DFT results

Experiment gives Se (R-3) a = 11.36, c = 4.43 Å (rhombohedral) and a density of 4.71 g/cm³ (rhombohedral Se6 (cyclohexaselenium), 293 K, X-ray density, X-ray diffraction). At the HSE06+D3 level, rhombohedral Se (R-3) shows a lattice constant a of 11.29 Å, a lattice constant c of 4.834 Å and a density of 4.425 g/cm³.

At the WC level, monoclinic Pt-Al compound Pt3Al5 (No. 12) shows a density of states within about 0.2 eV of the Fermi level of 0.282 states/eV per atom.

According to MN12-L, hexagonal aluminum gold boride (AlAuB4) (No. 191) (at 3 GPa) has a calculated band gap of 0.00 eV.

According to DFT-r2SCAN, InSb (Cmcm) has a density of states within about 0.4 eV of the Fermi level of 0.377 states/eV per atom and an energy relative to the C2/m structure of -199.3 meV/atom.

At the DFT-r2SCAN level, monoclinic PbGe3Si14C2 (No. 6) (+1% biaxial strain in the (100) plane) shows a lattice constant a of 6.534 Å, a lattice constant b of 3.834 Å, a lattice constant c of 15.87 Å, a density of 3.552 g/cm³, a mean distance to the nearest neighbour of 2.251 Å and a shortest distance from Ge to its first shell of neighbours of 2.261 Å.

According to DFT-r2SCAN, tetragonal Co-Ni-Cu-Al compound CoNiCu3Al5 (No. 99) has a transverse speed of sound in a polycrystal of 3.589 km/s and an elastic Debye temperature of 515.4 K.

At the DFT-r2SCAN level, trigonal Ru-Co-Ni compound Ru2Co5Ni3 (No. 156) shows a net moment of 1.19 μB/atom.

At the DFT-PBEsol level, tetragonal Mn-Fe-Pd compound Mn2Fe3Pd2 (No. 107) (on the lattice of Mn2Fe3Ni2) shows a mean distance to the nearest neighbour of 2.370 Å and a mean distance from the Pd site to its 12 nearest neighbours of 2.569 Å.

At the HSE06+D3(BJ) level, tetragonal sodium hydrogen selenide (No. 99) shows a median energy of the optical transitions of 7.587 eV.

According to DFT (LDA), AuPd2In2 (I4mm) has a density of states within about 0.2 eV of the Fermi level of 0.401 states/eV per atom.

According to r²SCANh, trigonal Ge2CdS2Te (No. 164) has a calculated band gap of 0.91 eV.

According to PBEsol+D3(BJ), trigonal calcium sodium selenide (CaNa2Se2) (No. 164) (remark: doubtful: it includes the strain energy of another functional's geometry) has an energy of formation of -1.51 eV/atom.